Simulation summary

r²SCAN run on ScZn2 (space group #74) finished: total magnetic moment per atom = 0.00 Bohr magnetons per atom
r2SCAN+rVV10 run on KBaP (space group #216) finished: total magnetic moment per atom = 0.00 Bohr magnetons per atom
r2SCAN+rVV10 run on Sr3PbSe4 (space group I4/mmm) finished: total magnetic moment per atom = 0.00 Bohr magnetons per atom
r2SCANh run on Ba2NH (space group R-3m) finished: total magnetic moment per atom = 0.00 Bohr magnetons per atom